Calculated properties

α-quartz SiO2(0001) with 9.7 F per nm², etch step (*O)2SiF2 + Cl2(g) → (*O)SiClF2 + *OCl (Cl2 breaking the Si-O back bond), 1.44 nm² cell
functional: HSE06-D3(BJ)//r2SCAN+rVV10
remark: not checked against measurements
adsorption energy before reaction (negative if bound): -0.19 eV
reaction energy (from the separated reactants to the product): 1.96 eV
reaction energy (from the separated reactants to the product, at the best site found): 1.89 eV

GaN, As–As complex (As_N–As_N), total spin moment of 1 μB in the +1 charge state and 0 μB in the 0 charge state
functional: HISS
remark: such values missed their lab check
relaxation energy (charge +1, from the geometry of charge 0): 0.59 eV
Huang Rhys factor (charge +1, from the geometry of charge 0): 21
effective phonon energy (charge +1, along the +1/0 configuration coordinate): 22 meV
relaxation energy (charge 0, from the geometry of charge +1): 0.69 eV
Huang Rhys factor (charge 0, from the geometry of charge +1): 24
effective phonon energy (charge 0, along the +1/0 configuration coordinate): 25 meV

a-InGaZnO4 (cooling rate 3 K/ps), H atom (neighbours Zn at 1.57 Å (which has 3 O), Zn at 1.80 Å (3 O); nearest O at 2.19 and 2.84 Å) at an O vacancy holding one H (charge 0; as H on metal; the missing O was bonded to 2 In and 1 Zn; nearest metals In at 1.9 Å, In at 2.1 Å, Zn at 2.1 Å, Ga at 3.3 Å and Zn at 3.4 Å)
functional: HSE06 on r2SCAN geometries
remark: not checked against measurements; a learned potential made the glass; it may ionize in a larger cell; this form is never the stable one in HSE06
isotropic ¹H hyperfine coupling: 69.3 MHz
principal ¹H hyperfine value (smallest in size): 64.6 MHz
principal ¹H hyperfine value (middle in size): 65.2 MHz
principal ¹H hyperfine value (largest in size): 78.3 MHz

h-BN, O–Si complex (O_N–Si_B), at the measured lattice, charge -2, atom: N with 2 B at 1.42 to 1.43 Å and 1 Si at 1.79 Å, 1.6 Å from the defect
functional: r2SCAN ΔSCF
remark: such values missed their lab check
core-level N 1s binding-energy shift (relative to the perfect crystal): -2.06 eV
initial-state part of the N 1s shift (relative to the perfect crystal): -1.83 eV
final-state (screening) part of the N 1s shift (relative to the perfect crystal): -0.23 eV

the gas-phase oxidative addition Pt(CH2CHCH2)2 + HCl → PtH(CH2CHCH2)2Cl
functional: CCSD(T)//ωB97X-D3(BJ)
remark: the same calculation in ωB97M-V missed its lab check on activation energies; its basis overbinds saddles with such heavy atoms, so the barrier is probably too low
activation enthalpy at 298 K (from separated reactants, singlet path): 87.0 kJ/mol

ZrN (space group Fm-3m), Cd diffusion by exchange with a vacancy, substituting for N, as a complex with a vacant N site
functional: PBEsol on r2SCAN geometries
remark: not checked against measurements
solute-vacancy binding energy (positive if they attract): 0.11 eV

reaction ScCp2* → Sc(Cp)* + (Cp)* on Sc/Si-terminated ScSi(010) (axes c < a < b)
functional: harmonic transition-state theory on rev-vdW-DF2
remark: this method missed its lab check on barriers; DFT didn't follow the whole path
log10 of the forward rate constant in s⁻¹ (200 °C): 0.8
log10 of the forward rate constant in s⁻¹ (300 °C): 3.1
log10 of the forward rate constant in s⁻¹ (400 °C): 4.8
log10 of the backward rate constant in s⁻¹ (300 °C, per site at unit coverages): 9.8

clean In2O3(111) surface of the bixbyite phase, ligand transfer O* + TaF5 → O-TaF4* + F*, which hands F to a top In atom (originally bonded to 5 O), periodic surface cell, 1.78 nm² in area
functional: transition-state theory on ωB97M-V//r2SCAN+rVV10
remark: not checked against measurements; a higher saddle may lie on the way; the barrier may be largely the molecule's release from another site; the ligand ends on another atom
log10 of the rate constant of crossing the barrier in s⁻¹ (from the adsorbed state, 150 °C): -1.2
log10 of the rate constant of crossing the barrier in s⁻¹ (from the adsorbed state, 250 °C): 1.7
log10 of the rate constant of crossing the barrier in s⁻¹ (from the adsorbed state, 350 °C): 3.6

a-In–Ga–Zn–O with cation ratio In:Ga:Zn = 4:1:1, O atom (bonded to 3 In and 1 Zn; 2.61 Å from the defect) at an O vacancy holding one H (charge +1; as H on metal; the missing O was bonded to 3 In; nearest metals In at 2.1 Å, In at 2.3 Å, In at 2.5 Å, In at 3.1 Å and In at 3.2 Å)
functional: HSE06 on r2SCAN geometries
remark: such values missed their lab check; a learned potential made the glass
quadrupole coupling C_Q of ¹⁷O: 1.98 MHz

diamond cubic Si (space group Fd-3m), Pt on Si's site next to S on Si's site, net spin 0 μB at charge +2 and 1 μB at charge +1
functional: DFT (r2SCAN)
remark: the carrier changes its orbital on the way; such barriers missed their lab check, and real ones can be far lower
classical capture barrier from the configuration-coordinate curves (hole capture at charge +1): 0.00 eV
Marcus capture barrier (hole capture at charge +1): 0.00 eV

tetragonal BaTiO3 (space group P4mm), interstitial K
functional: DFT (r2SCAN)
remark: the perfect host is probably unstable at 0 K
distance from the K atom to its nearest neighbour, O (charge +1): 2.23 Å

the aqueous cleavage of the Si-O bond of Si(OSiH3)3-OSiH3 (a cluster model of SiO2) by H3PO4 with H3O⁺, 3 further explicit waters, etchant at 1 mol/L, its parts already together, associative path
functional: LC-ωPBE-D3(BJ)/SMD//B3LYP-D4
remark: this method missed its lab check
Gibbs energy of the reactant complex relative to the separated reactants (25 °C): 36.2 kJ/mol
Gibbs energy of the first transition state relative to the separated reactants (Si-O forms and 2 H transfers, 25 °C): 66.7 kJ/mol
Gibbs energy of the intermediate relative to the separated reactants (adduct, 25 °C): 60.5 kJ/mol
Gibbs energy of the second transition state relative to the separated reactants (Si-O breaks, 25 °C): 75.9 kJ/mol
Gibbs energy of the product complex relative to the separated reactants (25 °C): 33.6 kJ/mol

Nb on Hf's site near the interface of amorphous HfO2 on amorphous SiO2, 0.2 Å into the amorphous HfO2 from interface 2, at a site bonded to 7 O
functional: TASK
remark: one site in one model; the glass itself may hold the carrier; includes a wider rearrangement of the stack; not converged with the cell's size; the same calculation in HSE06 missed its lab check
transition level above valence band of amorphous HfO2 (-3/-4): 5.10 eV

vacant Al site close to the coherent, pseudomorphic Al0.25Ga0.75N/GaN(0001) interface, 3.5 Å into Al0.25Ga0.75N from interface 2, the N-polarity (000-1) surface of GaN adjoining Al0.25Ga0.75N, 4 N first neighbours
functional: TASK
remark: one site in one model; a broken-symmetry spin state; the same calculation in HSE06 missed its lab check
effective correlation energy U (charge 0): 0.88 eV

Ti(CH3)Cl3 adsorbate on the Si termination of TiSi2(111) (C54 structure) with an existing hydrogen adlayer of 17.6 atoms nm⁻², slab area 1.36 × 10⁻¹⁴ cm² per cell
functional: rev-vdW-DF2
remark: the layer has a lower arrangement that the search missed; the search may have missed a lower arrangement of the layer; may include a further rebuilding of the surface; a rough estimate, and no saddle; the path's top lies elsewhere
energy to press the molecule through the layer, relative to the gas: 0.16 eV

a-In–Ga–Zn–O with cation ratio In:Ga:Zn = 1:3:2, O atom (bonded to 1 Ga and 3 Zn; 3.38 Å from the defect) at interstitial H (charge -1; as H on metal; nearest metals Zn at 1.6 Å, Ga at 1.9 Å, Ga at 2.7 Å, Zn at 2.7 Å and Zn at 3.6 Å)
functional: DFT (r2SCAN)
remark: not checked against measurements; a learned potential made the glass; usually not the lowest form at this charge; without the cell's charged background, about 0.2 eV higher per unit of positive charge; with the core hole its sign may differ
initial-state O 1s binding-energy shift (relative to its element's mean in the defect-free film): -0.02 eV
initial-state O 1s binding-energy shift (relative to the same atom without the defect): 0.15 eV